Calculated properties

crystal	symmetry	system	theory	remark	result
Mo3 N2(10$\bar{1}$1)	R$\bar{3}$m	4.9 Å thick film	r²SCAN	-	mean NN distance 2.093 Å; geometric slab thickness excluding atomic radii 3.363 Å; minimum interatomic distance 2.077 Å
Fe2 Mn1 Ni2 Pt1(110)	P4mm	7.4 Å thick film	GGA-PBEsol	not the ground state	mean NN distance 2.447 Å; geometric slab thickness excluding atomic radii 6.173 Å; minimum interatomic distance 2.376 Å
Pt1 Se1 Te1	P$\bar{3}$m1	two-dimensional (2D) nanosheet, 3-layer slab	rev-vdW-DF2	-	mean NN distance 2.622 Å; thickness t measured between outermost atomic centres 28.54 Å; mean spacing of neighbouring layers 10.25 Å
α-Nb$_3$Br$_8$	-	two-dimensional (2D) nanosheet, thickness 1 layer	r²SCAN+D3(BJ)	-	mean NN distance 2.629 Å; thickness t measured between outermost atomic centres 3.752 Å; unit-cell edge length a 7.092 Å
Al1 Au2 Ti1(110)	P4/mmm	6.5 Å thick film	r²SCAN	-	mean NN distance 2.708 Å; geometric slab thickness excluding atomic radii 4.690 Å; minimum interatomic distance 2.643 Å
Ag1 Cu1 La1 Y1	-	(110)-oriented slab, ~8 Å thick, outermost Ag replaced by Zn	GGA-PBEsol	-	mean NN distance 2.931 Å; thickness t measured between outermost atomic centres 5.040 Å; first-neighbor distance from a substitutional site to the film's host atoms 2.964 Å
Nb$_2$SC MAX phase(11$\bar{2}$0)	P6$_3$/mmc	6.5 Å thick film	r²SCAN	-	mean NN distance 2.235 Å; geometric slab thickness excluding atomic radii 5.566 Å; minimum interatomic distance 2.107 Å
Cl4 Ga1 O1 Ta1	C2	two-dimensional (2D) nanosheet, thickness 1 layer	r²SCAN+rVV10	-	mean NN distance 2.304 Å; thickness t measured between outermost atomic centres 3.342 Å; unit-cell edge length a 3.870 Å; unit cell dimension b 7.042 Å